Relaxed structures from a DFT study of interstitial Pt in Ga3AlAs4 (P-43m)

They can include metastable forms and reference structures, such as a clean host or a free molecule. Learned potentials proposed many of the starting structures, and made any amorphous part.

A periodic cell (Al12As48Ga36Pt, charge +1, atomic moments summing to 0.6 μB), relaxed in r2SCAN with forces of up to 0.17 eV/Å left:
97
Lattice="5.6712 11.3425 5.6712 5.6712 5.6712 -11.3425 -5.6712 11.3425 -5.6712" pbc="T T T"
Ga 2.841 11.338 -14.163
Ga -0.008 14.204 -14.179
Ga 2.833 17.028 -14.147
As 4.251 12.767 -12.759
As 1.411 15.602 -12.756
As 4.188 24.057 -12.753
As 4.253 18.444 -12.743
Al 0.059 11.447 -11.351
Al 5.634 5.777 -11.279
Ga 2.814 8.524 -11.335
Al 5.657 11.346 -11.341
Ga 2.85 14.196 -11.344
Al -0.004 17.021 -11.347
Al 5.676 17.028 -11.333
Ga 2.828 19.856 -11.336
As 4.246 9.929 -9.928
As 1.443 12.804 -9.898
As 7.07 12.763 -9.935
As -1.422 15.618 -9.926
As 4.263 15.608 -9.931
As 1.407 18.435 -9.935
As 7.083 18.456 -9.919
As 4.245 21.279 -9.925
As 7.043 24.059 -9.899
Ga -2.705 11.587 -8.636
Ga 2.837 5.672 -8.494
Ga 0.104 8.507 -8.507
Ga 5.66 8.514 -8.497
Ga 8.459 11.321 -8.511
Ga 2.863 11.359 -8.503
Ga 5.671 14.184 -8.508
Ga 0.04 14.256 -8.504
Ga 2.843 17.021 -8.529
Ga 8.492 17.02 -8.507
Ga 5.661 19.865 -8.502
Ga 2.832 22.694 -8.51
As 4.25 7.093 -7.087
As 1.45 9.945 -7.085
As 7.065 9.921 -7.079
As 4.267 12.77 -7.082
As -1.372 12.864 -7.074
As 1.445 15.637 -7.079
As 7.084 15.606 -7.091
As 4.257 18.418 -7.111
As 9.898 18.459 -7.089
As 1.406 21.275 -7.109
As 7.066 21.289 -7.074
As 4.247 24.12 -7.089
Ga 2.841 2.867 -5.684
Ga 2.855 8.517 -5.661
Al -0.036 11.318 -5.7
Al 5.672 11.349 -5.662
Ga -2.843 14.229 -5.665
Ga 2.824 14.162 -5.676
Ga 8.491 14.182 -5.67
Al -0.001 17.021 -5.667
Al 5.648 16.998 -5.679
Ga 2.809 19.819 -5.73
Al 0.057 5.663 -5.627
Ga -2.804 8.449 -5.517
As 4.34 21.213 -4.404
As 1.385 12.746 -4.281
As 4.241 15.582 -4.265
As 9.915 15.615 -4.259
As 7.09 18.396 -4.268
As 1.429 7.118 -4.24
As -1.409 9.94 -4.198
As 4.253 9.944 -4.248
As -4.23 12.796 -4.236
As 7.08 12.773 -4.246
As -1.42 15.617 -4.243
As 1.406 18.443 -4.25
Ga 2.807 16.974 -2.856
Ga -0.104 19.787 -2.851
Ga -0.014 2.862 -2.816
Ga 2.846 5.689 -2.828
Ga 0.017 8.517 -2.801
Ga 5.664 8.506 -2.846
Ga 2.821 11.354 -2.842
Ga -0.013 14.164 -2.847
Ga 5.657 14.175 -2.831
Pt 3.293 20.675 -2.188
As 1.412 4.281 -1.426
As 4.258 7.102 -1.409
As 1.421 9.946 -1.405
As 4.25 12.756 -1.412
As 1.399 15.581 -1.425
As 7.086 15.6 -1.426
As 4.254 18.34 -1.413
As 1.142 21.157 -1.277
Ga 2.82 8.505 -0.004
Al 5.657 11.313 -0.009
Ga 2.832 14.177 -0.004
Al -0.021 16.996 -0.025
As 4.226 9.929 1.412
As 7.045 12.795 1.379
As 4.245 15.607 1.41

A periodic cell (Al6As24Ga18Pt, charge +2), relaxed in HSE06:
49
Lattice="-5.6712 -5.6712 5.6712 -5.6712 5.6712 5.6712 -5.6712 0 -11.3425" pbc="T T T"
Ga -8.471 -0.037 -8.539
As -9.883 -1.437 -7.107
As -7.02 1.371 -7.142
Ga -8.563 2.683 -5.826
Ga -8.492 -2.855 -5.681
Al -11.295 -0.029 -5.7
Al -5.662 -0.032 -5.661
As -9.961 -4.241 -4.287
As -7.054 -1.459 -4.287
As -4.162 1.334 -4.297
As -9.919 1.386 -4.255
Ga -11.354 -2.811 -2.88
Ga -8.472 -0.056 -2.919
Ga -2.786 -0.075 -2.853
Ga -11.354 2.815 -2.876
Ga -5.676 -2.822 -2.81
Ga -5.449 2.601 -2.711
As -9.857 -1.452 -1.487
As -7.078 1.338 -1.454
As -12.777 1.399 -1.451
As -4.221 -1.437 -1.426
As -9.968 4.187 -1.393
Al -11.135 0.136 -0.218
Ga -8.404 2.838 -0.093
Ga -8.476 -2.819 0.008
Al -5.61 -0.025 -0.01
As -13.147 -1.449 1.45
As -7.015 -1.439 1.396
As -4.206 1.4 1.383
As -7.04 4.196 1.412
As -9.846 1.462 1.486
Pt -11.065 -0.739 2.049
Ga -5.609 -2.852 2.818
Ga -8.325 -0.001 2.829
Ga -5.617 2.79 2.805
Ga -14.336 0.094 2.938
As -7.024 -4.306 4.187
As -9.852 -1.377 4.294
As -12.756 1.41 4.261
As -7.018 1.43 4.275
Ga -8.379 -2.933 5.659
Al -11.347 -0.001 5.68
Ga -8.489 2.814 5.658
Al -5.658 5.639 5.652
As -7.073 -1.399 7.046
As -9.904 1.4 7.06
As -7.066 4.231 7.054
Ga -8.503 -0.024 8.459
As -9.909 -1.423 9.889

A periodic cell (Al6As24Ga18Pt, charge +1, net moment 1 μB), relaxed in HSE06 with forces of up to 0.14 eV/Å left:
49
Lattice="-5.6712 -5.6712 5.6712 -5.6712 5.6712 5.6712 -5.6712 0 -11.3425" pbc="T T T"
As -7.091 1.379 -7.089
Ga -8.505 -2.682 -5.698
Al -11.355 -0.012 -5.653
Ga -8.519 2.775 -5.69
Al -5.673 0.019 -5.644
As -10.083 -4.206 -4.258
As -12.748 -1.444 -4.25
As -9.907 1.375 -4.254
As -12.755 4.219 -4.256
As -7.056 -1.399 -4.224
Ga -11.232 2.879 -2.881
Ga -8.471 0.012 -2.822
Ga -2.828 -0.037 -2.842
Ga -11.38 -2.775 -2.727
As -12.774 1.47 -1.56
As -15.577 -1.425 -1.411
As -9.881 -1.406 -1.395
As -4.247 -1.431 -1.416
As -7.061 1.411 -1.394
As -9.924 4.242 -1.359
Ga -8.482 -2.836 0.033
Al -5.651 -0.023 0.012
Ga -8.459 2.823 0.027
Al -11.249 -0.032 0.065
Pt -13.581 0.607 0.613
As -9.895 -4.267 1.421
As -7.064 -1.427 1.436
As -9.871 1.411 1.446
As -4.241 1.399 1.416
As -7.058 4.238 1.433
As -12.723 -1.599 1.458
Ga -5.675 -2.874 2.833
Ga -2.82 -0.02 2.809
Ga -11.324 2.809 2.838
Ga -5.644 2.816 2.847
Ga -8.451 -0.002 2.854
Ga -11.2 -2.885 2.952
Ga -14.098 -0.08 2.981
As -7.102 -4.278 4.236
As -4.291 -1.396 4.222
As -9.863 -1.391 4.3
As -12.72 1.421 4.302
As -7.064 1.415 4.274
Al -5.709 5.643 5.64
Ga -8.482 -2.87 5.683
Al -11.33 -0.014 5.698
Ga -8.508 2.815 5.662
As -9.928 1.411 7.078
Ga -8.528 -0.023 8.457

A periodic cell (Al6As24Ga18Pt), relaxed in HSE06:
49
Lattice="-5.6712 -5.6712 5.6712 -5.6712 5.6712 5.6712 -5.6712 0 -11.3425" pbc="T T T"
As -7.098 1.398 -7.112
Ga -8.557 -2.735 -5.691
Al -5.674 0.026 -5.673
Ga -8.514 2.788 -5.688
As -7.084 -1.386 -4.265
As -9.936 1.406 -4.255
As -10.115 -4.214 -4.195
As -4.255 1.422 -4.249
Ga -2.855 -0.026 -2.852
Ga -11.297 2.921 -2.888
Ga -11.392 -2.734 -2.756
Ga -8.484 0.026 -2.845
As -12.688 1.415 -1.566
As -7.075 -4.255 -1.377
As -15.567 -1.396 -1.406
As -9.856 -1.415 -1.413
As -4.279 -1.442 -1.444
As -7.07 1.413 -1.405
As -9.921 4.229 -1.363
Ga -8.486 -2.844 0.03
Al -11.26 -0.021 -0.027
Al -5.661 -0.018 -0.006
Ga -8.471 2.811 0.03
Pt -13.516 0.684 0.694
As -12.699 -1.569 1.408
As -7.08 -1.408 1.425
As -9.893 1.398 1.423
As -4.263 1.413 1.406
As -7.075 4.25 1.426
Ga -5.688 -2.853 2.821
Ga -8.47 0.015 2.848
Ga -2.829 -0.005 2.794
Ga -11.373 2.796 2.794
Ga -5.642 2.851 2.85
Ga -11.264 -2.837 2.924
Ga -14.215 -0.008 2.949
As -7.106 -4.274 4.219
As -4.281 -1.398 4.209
As -9.879 -1.384 4.29
As -7.065 1.428 4.261
Al -5.693 -5.663 5.649
Ga -8.525 2.823 5.645
Ga -8.494 -2.87 5.665
Al -11.339 -0.002 5.689
Al -5.678 -0.005 5.675
As -7.108 4.253 7.039
As -7.106 -1.421 7.062
As -9.936 1.424 7.074
Ga -8.512 0.006 8.464

A periodic cell (Al6As24Ga18Pt, charge -1, net moment 1 μB), relaxed in HSE06 with forces of up to 0.12 eV/Å left:
49
Lattice="-5.6712 -5.6712 5.6712 -5.6712 5.6712 5.6712 -5.6712 0 -11.3425" pbc="T T T"
As -7.097 1.415 -7.124
Ga -8.554 -2.694 -5.704
Al -5.663 0.064 -5.68
Ga -8.504 2.783 -5.674
As -7.11 -1.3 -4.279
As -9.945 1.418 -4.253
As -10.065 -4.254 -4.236
Ga -11.347 2.872 -2.879
Ga -11.364 -2.793 -2.819
Ga -2.877 -0.054 -2.808
Ga -8.497 0.07 -2.815
Ga -5.632 2.807 -2.802
As -4.372 -1.516 -1.534
As -12.708 1.398 -1.526
As -15.574 -1.416 -1.403
As -9.866 -1.442 -1.439
As -7.057 1.419 -1.379
As -9.957 4.205 -1.363
As -7.098 -4.28 -1.309
Ga -8.487 -2.823 0.049
Al -11.241 -0.031 -0.026
Al -5.619 -0.043 -0.032
Al -0.028 -0.008 -0.026
Ga -8.456 2.834 0.034
Pt -13.232 0.978 0.954
As -9.898 -4.256 1.429
As -12.726 -1.538 1.407
As -7.057 -1.395 1.424
As -9.821 1.364 1.403
As -4.255 1.418 1.396
As -7.067 4.265 1.446
Ga -11.57 2.598 2.597
Ga -5.687 -2.857 2.81
Ga -2.829 0.003 2.789
Ga -5.649 2.842 2.843
Ga -8.44 0.002 2.875
Ga -14.217 -0.027 2.976
As -7.104 -4.275 4.223
As -4.302 -1.38 4.195
As -9.904 -1.401 4.262
As -7.068 1.447 4.284
Ga -8.569 2.876 5.614
Ga -8.496 -2.848 5.652
Al -11.31 -0.011 5.713
Al -5.685 0.004 5.68
As -7.12 4.247 7.035
As -7.104 -1.42 7.067
As -9.909 1.424 7.082
Ga -8.511 -0.006 8.486

A periodic cell (Al6As24Ga18Pt, charge +4), relaxed in HSE06:
49
Lattice="-5.6712 -5.6712 5.6712 -5.6712 5.6712 5.6712 -5.6712 0 -11.3425" pbc="T T T"
As -7.062 -1.406 -9.894
As -7.084 1.41 -7.07
Ga -8.698 -2.72 -5.82
Al -5.665 0.003 -5.662
Ga -8.558 2.837 -5.728
As -7.08 -1.511 -4.258
As -9.921 1.412 -4.255
As -4.248 1.407 -4.26
As -9.891 -4.253 -4.25
As -12.741 -1.42 -4.249
Ga -11.359 -2.832 -2.813
Ga -8.519 -0.013 -2.845
Ga -2.787 0.031 -2.847
Ga -11.322 2.834 -2.84
Ga -5.482 -2.705 -2.681
As -9.875 -1.463 -1.468
As -7.084 1.414 -1.456
As -12.821 1.441 -1.38
As -9.99 4.201 -1.352
As -4.143 -1.304 -1.317
Al -11.257 -0.085 -0.113
Ga -8.518 -2.841 -0.005
Al -5.684 0.031 0.015
Ga -8.481 2.838 -0.041
As -12.756 -1.364 1.413
As -7.104 -1.413 1.382
Pt -12.729 1.42 1.389
As -9.962 1.438 1.43
As -4.253 1.429 1.418
As -7.103 4.248 1.402
Ga -5.712 -2.843 2.807
Ga -2.83 0.021 2.82
Ga -5.694 2.807 2.81
Ga -11.274 -2.829 2.872
Ga -8.521 -0.079 2.867
Ga -14.274 -0.12 2.951
As -4.369 -1.311 4.166
As -12.699 1.437 4.212
As -7.133 1.428 4.221
As -4.293 4.22 4.227
As -7.048 -4.246 4.279
As -9.894 -1.453 4.288
Al -5.655 5.618 5.64
Ga -8.484 -2.867 5.691
Al -11.288 -0.062 5.678
Al -5.723 0.043 5.678
Ga -8.465 2.831 5.698
As -9.927 1.44 7.086
Ga -8.575 -0.084 8.484

A periodic cell (Al6As24Ga18Pt, charge -2), relaxed in HSE06 with forces of up to 0.12 eV/Å left:
49
Lattice="-5.6712 -5.6712 5.6712 -5.6712 5.6712 5.6712 -5.6712 0 -11.3425" pbc="T T T"
As -7.092 1.41 -7.152
Ga -8.499 -2.7 -5.672
Al -5.652 0.095 -5.678
Ga -8.502 2.73 -5.674
As -10.098 -4.258 -4.254
As -7.096 -1.233 -4.264
As -9.967 1.409 -4.243
Ga -11.352 2.872 -2.872
Ga -11.355 -2.789 -2.827
Ga -2.89 -0.071 -2.769
Ga -8.497 0.098 -2.794
Ga -5.641 2.791 -2.817
As -4.416 -1.546 -1.574
As -12.715 1.388 -1.553
As -15.558 -1.413 -1.387
As -9.879 -1.421 -1.425
As -7.038 1.423 -1.356
As -9.954 4.214 -1.358
As -7.093 -4.257 -1.242
Al -5.575 -0.054 -0.042
Al -11.24 0.008 0.02
Al -0.047 -0.006 -0.03
Ga -8.435 2.85 0.04
Ga -8.487 -2.797 0.073
Pt -13.263 0.931 0.953
As -9.874 -4.256 1.441
As -12.744 -1.59 1.39
As -7.03 -1.379 1.435
As -9.76 1.381 1.424
As -4.259 1.436 1.399
As -7.059 4.279 1.466
Ga -11.796 2.376 2.378
Ga -5.663 -2.841 2.816
Ga -2.831 0 2.774
Ga -8.41 0.006 2.892
Ga -5.641 2.858 2.86
Ga -14.191 0.002 3
As -7.098 -4.265 4.206
As -4.271 -1.384 4.21
As -9.912 -1.396 4.254
As -7.064 1.467 4.303
Ga -8.496 -2.845 5.638
Ga -8.593 2.922 5.595
Al -11.303 -0.005 5.731
Al -5.682 -0.001 5.67
As -7.12 4.237 7.033
As -7.105 -1.422 7.055
As -9.897 1.44 7.074
Ga -8.51 -0.005 8.467

A periodic cell (Al6As24Ga18Pt, charge +3, net moment 1 μB), relaxed in HSE06:
49
Lattice="-5.6712 -5.6712 5.6712 -5.6712 5.6712 5.6712 -5.6712 0 -11.3425" pbc="T T T"
As -7.089 -1.433 -9.874
As -7.114 1.411 -7.05
Ga -8.726 -2.755 -5.752
Al -5.673 -0.006 -5.673
Ga -8.57 2.851 -5.698
As -7.081 -1.503 -4.255
As -10.015 -4.255 -4.241
As -12.772 -1.4 -4.237
As -9.928 1.415 -4.231
Ga -2.791 0.033 -2.862
Ga -11.416 -2.823 -2.803
Ga -8.511 -0.015 -2.836
Ga -11.331 2.83 -2.799
As -9.897 -1.461 -1.474
As -7.057 1.41 -1.466
As -4.144 -1.331 -1.35
As -12.823 1.43 -1.337
As -9.959 4.203 -1.348
Al -11.213 -0.059 -0.064
Ga -8.51 -2.843 -0.043
Al -5.664 0.022 0.001
Ga -8.428 2.844 -0.039
As -9.917 -4.262 1.387
As -12.755 -1.364 1.411
As -7.081 -1.434 1.363
Pt -12.727 1.412 1.396
As -9.844 1.421 1.41
As -4.253 1.425 1.416
As -7.07 4.271 1.393
Ga -11.269 -2.82 2.849
Ga -5.702 -2.846 2.809
Ga -8.465 -0.065 2.849
Ga -2.843 0.017 2.833
Ga -5.683 2.819 2.813
Ga -14.327 -0.083 2.893
Ga -11.119 2.932 2.92
As -4.358 -1.334 4.194
As -12.697 1.431 4.165
As -7.104 1.429 4.237
As -7.072 -4.242 4.264
As -9.876 -1.437 4.258
As -4.311 4.233 4.254
Al -11.28 -0.043 5.643
Ga -8.494 -2.853 5.687
Al -5.715 0.039 5.692
Ga -8.473 2.821 5.697
Al -5.716 5.62 5.657
As -9.929 1.432 7.087
Ga -8.585 -0.064 8.518

A periodic cell (Al6As24Ga18Pt, charge +2, net moment 2 μB), relaxed in HSE06:
49
Lattice="-5.6712 -5.6712 5.6712 -5.6712 5.6712 5.6712 -5.6712 0 -11.3425" pbc="T T T"
As -9.896 -1.436 -7.104
As -7.029 1.365 -7.148
Ga -8.527 2.698 -5.81
Ga -8.498 -2.858 -5.688
Al -11.313 -0.034 -5.698
Al -5.664 -0.043 -5.687
Al -11.316 5.623 -5.689
As -9.934 -4.262 -4.297
As -7.087 -1.432 -4.287
As -4.193 1.341 -4.309
As -9.92 1.396 -4.276
Ga -11.328 -2.848 -2.884
Ga -2.811 -0.055 -2.85
Ga -8.505 -0.033 -2.9
Ga -5.605 2.638 -2.856
Ga -11.334 2.814 -2.874
Ga -5.701 -2.785 -2.81
As -9.89 -1.457 -1.477
As -12.766 1.409 -1.455
As -4.226 -1.427 -1.42
As -7.078 1.345 -1.44
As -9.941 4.217 -1.435
Al -11.304 -0.022 -0.15
Ga -8.403 2.869 -0.119
Ga -8.492 -2.839 -0.014
Al -5.616 -0.02 -0.007
As -7.024 -1.457 1.379
As -12.93 -1.418 1.391
As -4.222 1.386 1.409
As -9.905 1.542 1.417
As -7.066 4.216 1.409
Pt -10.788 -0.618 2.245
Ga -5.62 -2.85 2.826
Ga -2.808 -0.051 2.808
Ga -8.328 -0.023 2.811
Ga -5.628 2.815 2.802
Ga -14.254 0.041 2.858
As -7.022 -4.318 4.195
As -12.753 1.404 4.242
As -7.047 1.428 4.257
As -9.865 -1.433 4.398
Ga -8.362 -2.984 5.7
Al -11.354 0.024 5.704
Ga -8.499 2.816 5.659
As -7.067 -1.424 7.06
As -9.899 1.408 7.079
As -7.07 4.221 7.057
Ga -8.496 -0.029 8.473
As -9.899 -1.436 9.892

A periodic cell (Al6As24Ga18Pt, charge +2), relaxed in DD-RSH-CAM:
49
Lattice="-5.6712 -5.6712 5.6712 -5.6712 5.6712 5.6712 -5.6712 0 -11.3425" pbc="T T T"
As -9.884 -1.434 -7.105
As -7.014 1.367 -7.141
Ga -8.56 2.68 -5.826
Ga -8.493 -2.855 -5.68
Al -11.293 -0.028 -5.701
Al -5.662 -0.032 -5.661
As -9.963 -4.245 -4.289
As -7.05 -1.459 -4.289
As -4.167 1.334 -4.301
As -9.923 1.383 -4.255
Ga -11.355 -2.81 -2.881
Ga -8.473 -0.059 -2.918
Ga -2.787 -0.074 -2.854
Ga -11.356 2.814 -2.875
Ga -5.674 -2.825 -2.811
Ga -5.455 2.605 -2.713
As -9.863 -1.45 -1.48
As -7.08 1.335 -1.452
As -4.224 -1.435 -1.425
As -12.778 1.393 -1.446
As -9.971 4.186 -1.389
Al -11.141 0.133 -0.21
Ga -8.402 2.839 -0.089
Ga -8.475 -2.819 0.009
Al -5.611 -0.023 -0.011
As -13.139 -1.453 1.444
As -7.012 -1.435 1.394
As -4.208 1.4 1.378
As -7.034 4.201 1.411
As -9.846 1.46 1.478
Pt -11.061 -0.735 2.054
Ga -5.609 -2.851 2.818
Ga -8.323 0.003 2.831
Ga -2.801 -0.036 2.802
Ga -5.614 2.791 2.806
Ga -14.333 0.088 2.936
As -7.021 -4.31 4.188
As -9.854 -1.373 4.295
As -12.754 1.407 4.262
As -7.013 1.431 4.28
Ga -8.38 -2.93 5.654
Al -11.347 0.001 5.679
Ga -8.49 2.814 5.657
Al -5.658 5.639 5.653
As -7.071 -1.394 7.041
As -9.907 1.398 7.057
As -7.065 4.233 7.051
Ga -8.505 -0.025 8.458
As -9.91 -1.419 9.895

A periodic cell (Al6As24Ga18Pt, charge +1, net moment 1 μB), relaxed in DD-RSH-CAM with forces of up to 0.11 eV/Å left:
49
Lattice="-5.6712 -5.6712 5.6712 -5.6712 5.6712 5.6712 -5.6712 0 -11.3425" pbc="T T T"
As -7.091 1.376 -7.086
Ga -8.507 -2.685 -5.701
Al -11.356 -0.011 -5.652
Ga -8.517 2.777 -5.687
Al -5.676 0.02 -5.642
As -10.081 -4.211 -4.256
As -12.744 -1.443 -4.251
As -9.909 1.371 -4.258
As -12.753 4.221 -4.259
As -7.054 -1.4 -4.227
Ga -11.23 2.88 -2.883
Ga -8.469 0.012 -2.824
Ga -2.829 -0.038 -2.843
Ga -11.378 -2.778 -2.726
As -12.763 1.469 -1.556
As -15.578 -1.42 -1.406
As -9.882 -1.403 -1.395
As -4.25 -1.428 -1.414
As -7.059 1.408 -1.39
As -9.931 4.246 -1.353
Ga -8.482 -2.836 0.031
Al -5.652 -0.023 0.013
Ga -8.461 2.824 0.026
Al -11.25 -0.033 0.061
Pt -13.581 0.604 0.61
As -9.899 -4.268 1.417
As -7.061 -1.425 1.433
As -9.876 1.408 1.442
As -4.244 1.397 1.414
As -7.055 4.239 1.431
As -12.715 -1.594 1.457
Ga -5.675 -2.876 2.833
Ga -2.821 -0.021 2.808
Ga -11.324 2.808 2.838
Ga -5.642 2.817 2.849
Ga -8.451 -0.001 2.853
Ga -11.201 -2.884 2.953
Ga -14.101 -0.082 2.98
As -7.101 -4.281 4.238
As -4.297 -1.392 4.223
As -9.866 -1.385 4.303
As -12.719 1.418 4.303
As -7.061 1.414 4.276
Al -5.709 5.645 5.642
Ga -8.483 -2.869 5.683
Al -11.331 -0.013 5.698
Ga -8.508 2.816 5.662
As -9.929 1.409 7.076
Ga -8.525 -0.021 8.459

A periodic cell (Al6As24Ga18Pt), relaxed in DD-RSH-CAM:
49
Lattice="-5.6712 -5.6712 5.6712 -5.6712 5.6712 5.6712 -5.6712 0 -11.3425" pbc="T T T"
As -7.095 1.401 -7.106
Ga -8.555 -2.73 -5.697
Al -5.676 0.026 -5.671
Ga -8.511 2.792 -5.682
As -7.082 -1.382 -4.266
As -9.938 1.404 -4.26
As -4.253 1.418 -4.253
As -10.108 -4.221 -4.201
Ga -2.849 -0.025 -2.853
Ga -11.299 2.915 -2.89
Ga -11.386 -2.745 -2.762
Ga -8.486 0.026 -2.844
As -12.68 1.413 -1.562
As -15.572 -1.399 -1.407
As -9.864 -1.414 -1.416
As -4.273 -1.434 -1.436
As -7.067 1.409 -1.399
As -9.932 4.23 -1.363
Ga -8.488 -2.842 0.024
Al -11.262 -0.021 -0.027
Al -5.663 -0.02 -0.001
Al -0.023 0.008 -0.022
Ga -8.476 2.813 0.027
Pt -13.516 0.687 0.689
As -12.692 -1.562 1.41
As -7.08 -1.41 1.424
As -9.899 1.401 1.424
As -4.261 1.413 1.402
As -7.071 4.251 1.419
Ga -5.685 -2.85 2.823
Ga -8.477 0.011 2.846
Ga -2.827 -0.001 2.797
Ga -11.369 2.807 2.804
Ga -5.646 2.847 2.846
Ga -11.269 -2.845 2.917
Ga -14.216 -0.015 2.95
As -7.102 -4.273 4.222
As -4.284 -1.388 4.212
As -9.888 -1.391 4.288
As -12.745 1.412 4.293
As -7.067 1.424 4.261
Ga -8.49 -2.863 5.666
Al -11.338 -0.002 5.685
Al -5.682 -0.002 5.676
Ga -8.524 2.822 5.65
As -7.104 4.257 7.039
As -7.1 -1.419 7.068
As -9.94 1.418 7.075
Ga -8.509 0.007 8.467

A periodic cell (Al6As24Ga18Pt, charge -1, net moment 1 μB), relaxed in DD-RSH-CAM with forces of up to 0.19 eV/Å left:
49
Lattice="-5.6712 -5.6712 5.6712 -5.6712 5.6712 5.6712 -5.6712 0 -11.3425" pbc="T T T"
As -7.096 1.414 -7.121
Ga -8.558 -2.695 -5.712
Al -5.664 0.065 -5.679
Ga -8.501 2.787 -5.671
As -7.109 -1.302 -4.285
As -9.947 1.416 -4.256
As -10.056 -4.254 -4.237
Ga -11.348 2.874 -2.883
Ga -11.365 -2.795 -2.821
Ga -2.878 -0.057 -2.807
Ga -8.496 0.069 -2.816
Ga -5.631 2.804 -2.8
As -4.38 -1.517 -1.535
As -12.704 1.403 -1.518
As -15.575 -1.413 -1.398
As -9.867 -1.443 -1.442
As -7.055 1.414 -1.375
As -9.966 4.204 -1.356
As -7.094 -4.287 -1.311
Ga -8.486 -2.825 0.045
Al -11.241 -0.034 -0.03
Al -5.618 -0.045 -0.032
Al -0.024 -0.005 -0.024
Ga -8.459 2.833 0.033
Pt -13.227 0.98 0.956
As -9.899 -4.26 1.427
As -12.72 -1.53 1.412
As -7.056 -1.393 1.419
As -9.827 1.36 1.402
As -4.258 1.416 1.392
As -7.066 4.267 1.443
Ga -11.564 2.605 2.603
Ga -5.689 -2.858 2.809
Ga -2.83 0.003 2.789
Ga -5.647 2.844 2.843
Ga -8.44 0 2.877
Ga -14.221 -0.034 2.975
As -7.102 -4.279 4.226
As -4.311 -1.373 4.194
As -9.908 -1.399 4.265
As -7.067 1.448 4.286
Ga -8.571 2.878 5.613
Ga -8.495 -2.846 5.651
Al -11.308 -0.013 5.715
Al -5.688 0.006 5.679
As -7.118 4.251 7.031
As -7.103 -1.416 7.067
As -9.909 1.423 7.081
Ga -8.51 -0.004 8.492

A periodic cell (Al6As24Ga18Pt, charge -2), relaxed in DD-RSH-CAM with forces of up to 0.11 eV/Å left:
49
Lattice="-5.6712 -5.6712 5.6712 -5.6712 5.6712 5.6712 -5.6712 0 -11.3425" pbc="T T T"
As -7.092 1.408 -7.148
Ga -8.502 -2.7 -5.677
Al -5.651 0.098 -5.679
Ga -8.499 2.735 -5.669
As -10.088 -4.256 -4.252
As -7.094 -1.232 -4.269
As -9.967 1.406 -4.246
Ga -11.351 2.876 -2.878
Ga -11.358 -2.789 -2.827
Ga -2.896 -0.079 -2.765
Ga -8.497 0.098 -2.794
Ga -5.639 2.784 -2.812
As -4.437 -1.558 -1.587
As -12.709 1.395 -1.544
As -15.559 -1.41 -1.381
As -9.88 -1.422 -1.427
As -9.961 4.214 -1.354
As -7.035 1.417 -1.349
As -7.086 -4.264 -1.243
Al -5.571 -0.06 -0.045
Al -11.238 0.005 0.017
Al -0.043 -0.003 -0.028
Ga -8.439 2.851 0.039
Ga -8.486 -2.798 0.069
Pt -13.259 0.931 0.952
As -9.872 -4.261 1.439
As -12.735 -1.582 1.399
As -7.028 -1.377 1.428
As -9.764 1.377 1.424
As -4.262 1.434 1.394
As -7.06 4.28 1.465
Ga -11.79 2.384 2.384
Ga -5.665 -2.841 2.816
Ga -2.832 0 2.773
Ga -8.409 0.003 2.895
Ga -5.639 2.86 2.86
Ga -14.192 -0.003 2.999
As -7.098 -4.27 4.207
As -4.279 -1.378 4.21
As -9.916 -1.394 4.256
As -7.064 1.47 4.305
Ga -8.496 -2.843 5.637
Ga -8.6 2.926 5.588
Al -11.3 -0.009 5.735
Al -5.685 0.001 5.669
As -7.12 4.241 7.026
As -7.104 -1.417 7.055
As -9.896 1.439 7.073
Ga -8.509 -0.003 8.474

A periodic cell (Al6As24Ga18Pt, charge +4), relaxed in DD-RSH-CAM:
49
Lattice="-5.6712 -5.6712 5.6712 -5.6712 5.6712 5.6712 -5.6712 0 -11.3425" pbc="T T T"
As -7.058 -1.401 -9.894
As -7.082 1.409 -7.063
Ga -8.702 -2.72 -5.821
Al -5.668 -0.001 -5.658
Ga -8.556 2.841 -5.723
As -9.892 -4.258 -4.252
As -7.077 -1.517 -4.261
As -9.922 1.409 -4.257
As -4.254 1.406 -4.262
As -12.737 -1.417 -4.25
Ga -11.358 -2.837 -2.815
Ga -8.516 -0.017 -2.85
Ga -2.787 0.034 -2.847
Ga -11.323 2.83 -2.838
Ga -5.478 -2.705 -2.68
As -9.874 -1.464 -1.468
As -7.082 1.411 -1.456
As -12.819 1.437 -1.377
As -4.142 -1.297 -1.311
As -9.995 4.2 -1.345
Al -11.254 -0.085 -0.116
Ga -8.517 -2.848 -0.008
Al -5.686 0.032 0.015
Ga -8.481 2.833 -0.039
As -12.752 -1.356 1.409
As -7.105 -1.409 1.376
Pt -12.727 1.419 1.387
As -9.964 1.434 1.425
As -4.257 1.428 1.416
As -7.101 4.252 1.399
Ga -5.713 -2.841 2.804
Ga -2.83 0.021 2.823
Ga -5.695 2.809 2.811
Ga -11.278 -2.825 2.869
Ga -8.524 -0.078 2.864
Ga -14.277 -0.12 2.954
As -4.376 -1.305 4.166
As -12.694 1.434 4.212
As -7.133 1.426 4.223
As -4.294 4.224 4.23
As -7.043 -4.248 4.284
As -9.897 -1.449 4.29
Al -5.654 5.618 5.642
Ga -8.484 -2.865 5.691
Al -11.29 -0.059 5.676
Al -5.724 0.046 5.678
Ga -8.464 2.833 5.7
As -9.931 1.438 7.082
Ga -8.573 -0.081 8.484
